low-density a-InGaZnO4 (ρ = 5.24 g/cm³), O atom (bonded to 3 Zn; 2.93 Å from the defect) at an O vacancy (charge 0; the missing O was bonded to 1 In and 2 Zn; nearest metals Zn at 1.6 Å, In at 1.8 Å, Zn at 2.1 Å, Zn at 3.8 Å and In at 4.0 Å) by LAK on r2SCAN geometries (remark: such values missed their lab check; a learned potential made the glass) → quadrupole coupling C_Q of ¹⁷O 4.03 MHz